Calculated properties

Formula	Space group	System	Functional	Result
Be2BO3F	No. 167	Si on the B site, 1 out of 6	HSE	calculated largest E_g near the Fermi energy 3.233 eV; calculated E_LUMO − E_HOMO 3.233 eV; net spin magnetisation per cell 1 μB; largest atomic spin magnetic moment 0.132 μB
Pb2Cd2SnSe5 (lead cadmium tin selenide)	No. 166	(11-20) facet, 6.3 Å thin film	HSE	calculated smallest valence-to-conduction band gap at the same k-point 0.250 eV
zinc-blende BePo	-	neutral H in an interstitial position, beryllium-rich, 32 atoms/cell	r2SCAN+D3(BJ)-ATM	E_f 2.3 eV
ordered Cd0.6Hg0.4S0.8Se0.2	No. 119	(100) facet, 4.2 Å thin film	DFT-LDA	valence band maximum below the vacuum level 5.7 eV